Computed values

crystal	system	method	remark	⁶⁷Zn quadrupolar coupling constant C_Q [MHz]	electric field gradient asymmetry parameter
low-density a-InGaZnO₄ model with ρ = 4.75 g·cm⁻³	Zn atom (bonded to 4 O; 2.41 Å from the defect) at interstitial H (charge +1; as a hydroxyl; nearest metals Zn at 2.4 Å, In at 2.5 Å, Zn at 2.8 Å, Zn at 2.9 Å and Ga at 3.2 Å)	r2SCAN	such values missed their lab check; a learned potential made the glass; includes a lasting rearrangement of the glass	-29.4	0.36